DFT results

Formula & System & Theory & Remark & Vertical charge transition level above the VBM of amorphous InGaZnO$_4$ (charge +1 → +2) [eV] & E$_{relax}$ after vertical transition (+1 → +2) [eV] & Mass-weighted atomic displacement on charge capture or emission, ΔQ (+2/+1) [amu^½ Å] \\
\hline
interstitial Zn near the a-SiO$_2$/a-InGaZnO$_4$ interface (model 2) & 0.7 Å inside a-SiO$_2$ from interface 1, O coordination number 4 (q = +2) and 4 (q = 0) & HSE06 & one site in one model; one charge is only metastable; includes a wider rearrangement of the stack; this method missed its lab check; includes rebonding & 1.12 & 2.26 & 21.5 \\